First-principles data

At the rev-vdW-DF2 level, Ta(NH3)Cl* → Ta(NH3)* + Cl* on the N-terminated ε-TaN(10-11) surface (remark: this method missed its lab check) shows a transition-state energy relative to the adsorbed reactant of 0.58 eV. At the rev-vdW-DF2 level, the reaction Ru(C2H5)Cp(CO)2* → Ru(CH3CH)Cp(CO)2* + H* on Ru(0001) precovered with 10.1 O per nm² (1.59 nm² cell) (remark: this method missed its lab check on clean surfaces' barriers; the barrier may be too high, as the path starts above the reactants' lowest state) shows a transition-state energy relative to the adsorbed reactant of 1.13 eV, a saddle-point energy with respect to the gaseous reactant of 0.02 eV and a ΔEa,app (covered − clean), with gas-phase reference states of 2.55 eV. According to r²SCAN+rVV10//rev-vdW-DF2, the reaction BHOH* → BH* + OH* on Mo(110) (remark: the same calculation in rev-vdW-DF2 missed its lab check) has a transition-state energy relative to the adsorbed reactant of 1.00 eV. At the RPBE//rev-vdW-DF2 level, the reaction SiOCH(CH2N(CH3)2)(CH3)* → dmap* + Si* on Ni-terminated δ-Ni2Si(100) (axes b < a < c) (dmap: 1-dimethylamino-2-propoxide) (remark: the saddle has no imaginary mode on a rigid slab) shows a transition-state energy relative to the adsorbed reactant of 1.33 eV. At the rev-vdW-DF2 level, formation of cyclo[CH2CH2CH2CH2CH2CH2CH2CH]* and H* from cyclo[CH2CH2CH2CH2CH2CH2CH2CH2]* on the Ir(211) facet (remark: this method missed its lab check) shows a transition-state energy relative to the adsorbed reactant of 0.31 eV and a saddle-point energy with respect to the gaseous reactant of -0.67 eV. At the r²SCAN+rVV10//rev-vdW-DF2 level, CH3C* → CH2C* + H* on the Mo/Si-terminated (110) surface of tetragonal MoSi2 (remark: the same calculation in rev-vdW-DF2 missed its lab check) shows a transition-state energy relative to the adsorbed reactant of 0.54 eV. At the RPBE//rev-vdW-DF2 level, the bond scission of adsorbed CHCHCHCHCHO that gives CHCHCCHCHO* and H* on copper (111) shows a transition-state energy relative to the adsorbed reactant of 1.02 eV. According to optB88-vdW//rev-vdW-DF2, RhCl(CO)2* → RhCl(CO)* + CO* on CH3-precovered Rh(111) (6.0 CH3/nm²) (cell cross-section 1.01 nm^2) (remark: the same calculation in rev-vdW-DF2 missed its lab check on clean surfaces' barriers; the barrier may be too high, as the path starts above the reactants' lowest state; the layer rearranges into a higher form than its reference, and a lower one may exist; the search may have missed a lower arrangement of the layer) has a transition-state energy relative to the adsorbed reactant of 0.29 eV, a saddle-point energy with respect to the gaseous reactant of -2.84 eV and a ΔEa,app (covered − clean), with gas-phase reference states of 0.42 eV.